Crystal & System & Functional & Remark & Isotropic ¹⁷⁷Hf hyperfine coupling a [MHz] & Axial ¹⁷⁷Hf hyperfine coupling b (A∥ = a + 2b) [MHz] \\
\hline
ferroelectric orthorhombic hafnium dioxide & complex formed by F at the O position and Y at the Hf position, charge -1, spin 1/2, on the O site with 3 Hf at a mean 2.10 Å, about C1 symmetry, nucleus: Hf with 6 O at 2.07 to 2.40 Å and 1 F at 2.16 Å, with the most spin & HSE06 & hardly checked against measurements for such a metal; this charge is never the stable one; the electron may be partly the host's own; the orbital term is left out, and may be large; the isotropic part lacks core polarization & -1.46 & 7.08 \\